Within r²SCAN, the Σ73 (1 1 12)[1-10] symmetric tilt grain boundary in bcc W (remark: not checked against measurements; may depend on the cell's size) is found to have a W_sep (work of separation) of 6.35 J/m².
the Rh/Rh via interface, fcc (111) on both sides, with 3.6 S atoms/nm² at the interface (listed from the bottom up, close-packed rows parallel, the two leads aligned) was studied in PBEsol (remark: the same calculation in r2SCAN missed its lab check; an idealized interface; the parted faces rebuild), where its minimum work of separation equals 3.72 J/m².
Within RPBE, the Σ75 (7-51)[11-2] symmetric tilt grain boundary in fcc Cu (remark: not checked against measurements) is found to have a W_sep (work of separation) of 2.19 J/m².
the symmetric Σ21 (541) [-111] tilt boundary in FCC Ir was studied in RPBE (remark: not checked against measurements; the work of separation may be too high; may not be converged), where its W_sep (work of separation) equals 3.56 J/m².